Computed values

Calculations on Ga3GdO6 (#12) with HSE06 hybrid DFT yield a largest spin moment on one atom of 6.840 μB. Calculations on HfVO4 (P21/c) with DFT (PBEsol) yield a density of states within about 0.4 eV of the Fermi level of 0.359 states/eV per atom, a spin polarisation near the Fermi level of 99.43 % and a largest spin moment on one atom of 0.857 μB. With r2SCAN+SOC, we obtain for neutral H in an interstitial position (H_{i}) in ordered Sn0.25Si0.25Ge0.5 (#38) (simulation box of 32 atoms) a calculated gap between filled and empty levels of 0.000 eV. With HSE06 hybrid DFT, we obtain for the (11-20) surface of RhPtCu2 (R3m) (6.6 Å film) a calculated band gap of 0.00 eV. Calculations on a (100) slab of Co4Rh2Ir (#12) (4.2 Å thick) with r2SCAN meta-GGA (remark: doubtful: it includes the strain energy of another functional's geometry) yield a surface energy of 2.25 J/m². Calculations on a neutral As interstitial in In2NAs (P1) (24-atom cell, from the pure elements) with HSE06 hybrid DFT (remark: doubtful: it includes the strain energy of another functional's geometry) yield a formation energy of 2.55 eV. Calculations on Sb substituting for Bi (Sb_{Bi}) (site 2 of 2) in Bi2PdSrO6 (#146) (sublattice concentration 1/8) with DFT (PBEsol) yield a substitution energy of 0.27 eV. Calculations on Cd3Zn2Sc6Si (#38) with r2SCAN meta-GGA yield a formation energy of -0.41 eV per atom. With HSE06 hybrid DFT, we obtain for a neutral Sb-site vacancy (V_{Sb}) (next to 1 Al, 2 Ga and 1 In) in AlGa4InSb6 (#3) (24-atom cell, chemical potentials of the pure elements) (remark: doubtful: it includes the strain energy of another functional's geometry) a formation energy of 3.06 eV. With r2SCAN+SOC, we obtain for In2ZnPd8 (#12) (remark: doubtful: it includes the strain energy of another functional's geometry) a formation energy of -0.43 eV per atom. Calculations on AlGaPdLa (#160) with PET-OMAD-S (machine-learned potential) yield a shear modulus (Hill average) of 29.53 GPa, a Young's modulus (Hill average) of 79.07 GPa, an elastic constant C11 of 145.7 GPa, an elastic constant C12 of 75.19 GPa, an elastic constant C13 of 51.41 GPa and an elastic constant C33 of 105.8 GPa. With MS2, we obtain for a neutral Ge-site vacancy (V_{Ge}) (site 5 of 5) in ordered Sn0.1Ge0.9 (#119) (simulation box of 30 atoms) a density of states within about 0.4 eV of the Fermi level of 0.193 states/eV per atom.